{"formula": "Fe3C (triiron carbide)", "case": "slab cut parallel to the (100) plane, about 8 Å thick", "xc": "PBE", "magnetic moment [μB per atom]": 1.56}
{"formula": "cubic CoFeNbSi", "sg": "F-43m", "case": "(110) facet, 4.1 Å film", "xc": "LDA", "magnetic moment [μB per atom]": 0.00}